Simulation summary

orthorhombic sodium nickel fluoride (NaNiF₃) [Cmcm], neutral F vacancy (site 1 of 2), 30-atom host supercell by r2SCAN (remark: not the ground state) → calculated widest DOS gap near the Fermi level E_F 0.995 eV
MgCdZnSe3 [Imm2] by LDA → mean atomic volume 25 Å³/atom
tetragonal tin bismuth telluride (Sn₄BiTe₅) [I4/m], (110) surface plane, 14.1 Å thick by r²SCAN+SOC → work function φ 4.0 eV
tetragonal intermetallic Ta₂Pd (001) [P4/nmm], 9.3 Å thick by PBEsol+DMFT → calculated E_gap 0.0 eV
tetragonal strontium cobalt antimonide (SrCo₂Sb₂) [I4/mmm] by HISS → total magnetic moment per atom 0.7 μB per atom
tetragonal gallium phosphide (GaP) [P4₂/mnm], (001) surface plane, 7.7 Å thick by LDA → calculated direct gap E_g,dir 1.460 eV; vs measured: bulk GaP (zincblende, F-43m): smallest direct gap 2.78 eV (300 K, at zone centre)
orthorhombic intermetallic Nb₅VCoRh [Pmm2] by LDA → DOS within ~0.4 eV of E_F 1.050 states/eV per atom
tetragonal intermetallic CoPt₄Ni₄ (100) [I4/mmm], 11.9 Å thick by HSE06 (remark: doubtful: it includes the strain energy of another functional's geometry) → surface energy 1.8 J/m2